cubic Rh4MgSe8 (F-43m) / r2SCAN+SOC (remark: doubtful: it includes the strain energy of another functional's geometry) / formation energy: -0.58 eV per atom
tetragonal Ni4ZrHf2Sb4 (I-42m), neutral antimony-on-hafnium antisite defect, relative to the pure elements, supercell of 33 atoms / r2SCAN / formation energy: 3.40 eV
CaY3 (P63/mmc), Hf substituting for Ca, 1 in 6 / r2SCAN+SOC / density of states within about 0.4 eV of the Fermi level: 1.646 states/eV per atom
tetragonal TiZr4HfN6 (P4mm), selenium-for-nitrogen substitution (site 6 of 6), 1/24 substitution / PBEsol / substitution energy: 4.81 eV
orthorhombic SnGa3Ni4Sr2 (C222), lithium-for-gallium substitution (4-fold site), 1/9 substitution / optB88-vdW / density of states within about 0.4 eV of the Fermi level: 0.608 states/eV per atom
delta-tungsten mononitride (P-6m2), chromium-for-tungsten substitution, 1/18 substitution / r2SCAN / substitution energy: -1.85 eV
tetragonal GaPd5Y (P4/mmm), aluminum-for-gallium substitution, 1/4 substitution / PBEsol / substitution energy: -0.37 eV
cubic manganese ditelluride(001) (Pa-3), slab thickness = 12.6 Å / BLYP / density of states within about 0.2 eV of the Fermi level: 0.861 states/eV per atom / spin polarisation near the Fermi level: -56.37 % / largest spin moment on one atom: 3.413 μB
rhombohedral ScY3O6 (R-3), tantalum-for-scandium substitution (site 2 of 2), 1/4 substitution / r2SCAN / lattice constant a: 9.469 Å / lattice constant c: 10.95 Å / mean distance from the doped site to its 6 nearest neighbours: 2.161 Å / change in volume per atom: 0.228 %
orthorhombic Ni5Pt3Fe4 (Amm2), neutral iron-on-platinum antisite defect (next to 6 Fe and 6 Ni), relative to the pure elements, supercell of 24 atoms / r2SCAN / formation energy: 0.95 eV
hexagonal Pt2IrY3Mg3(10-10) (P-62m), slab thickness = 18.9 Å / SG4 / work function: 3.03 eV
tetragonal Al4NiIr2Ru(110) (P4mm), slab thickness = 10.5 Å / BLYP (remark: doubtful: it includes the strain energy of another functional's geometry) / surface energy: 1.40 J/m²